NaCrSe2 (R-3m) / r²SCAN / highest hole effective mass in any crystal direction 7.14 m_e / energy separation between the highest and second-highest valence bands at the VBM k-point 0.00 eV / closest approach in energy of the next band to the lowest conduction band in the vicinity of the CBM 0.83 eV / smallest separation ΔE_min to the next band for near-edge hole states 0.00 eV
BeICl (P42/nmc), temperature: 300, bands: hse06, carriers: holes, doping: 19 / AMSET (r2SCAN's bands fitted to HSE06's, with spin-orbit coupling) / AMSET-predicted Seebeck coefficient α at nh = 10¹⁹ cm⁻³ and T = 300 K 436 μV/K
CdZn(CO3)2 (P-1) / r²SCAN / ΔHf -1.53 eV/atom
BaAl6Ge2 (P4/mmm), wavelength: 532, thickness: 10 / GGA-PBEsol / chroma C* 4 / total solar absorptance of a smooth, flat surface 29 % / T_vis (daylight, 10 nm thick film) 9 % / width of the photon-energy interval showing hyperbolic behaviour 0.00 eV / polarization contrast in reflectance at 532 nm 3 points